Formula	Symmetry	System	Theory	Electron effective mass [m_0]	experimental value
monoclinic Pb3ZrTiSnO9	Cm	-1.5% (010) biaxial strain	PBEsol	0.36	-
rhombohedral SrPbO3	R-3c	-	HISS	0.32	-
C14H4S12	P-1	-	r2SCAN+D3(BJ)	2.52	-
monoclinic CdZn5STe3Se2	Pm	in the unit cell of MgZn5STe3Se2	GLLB-SC	0.11	-
TaO2	I41/a	+1.5% shear strain between [110] and [001]	PBEsol	1.54	-
triclinic Li4In2Al2Se3S5	P1	+0.5% (100) biaxial strain	PBEsol	0.31	-
SrBr2	R-3m	-	r2SCAN	0.35	-
21R-SiC	R3m	-	revTPSS	0.49	SiC (α, P63mc): electron mass 0.6 m_e (averaged effective mass)